Simulation summary

α-cristobalite SiO2(101) surface with 4.9 single silanol groups per nm², C atom (in a molecule with no bond to the surface; bonded to 2 H, N and C) of intact adsorbed HNEtMe, adsorbate coverage of 0.61 per nm²
functional: r2SCAN ΔSCF on r2SCAN+rVV10 geometries
remark: not checked against measurements; at best metastable, as a reacted form is lower
core-level C 1s binding-energy shift (relative to C bonded to 2 H, N and C in gaseous HNEtMe): 0.31 eV
initial-state part of the C 1s shift (relative to C bonded to 2 H, N and C in gaseous HNEtMe): 0.99 eV
final-state (screening) part of the C 1s shift (relative to C bonded to 2 H, N and C in gaseous HNEtMe): -0.68 eV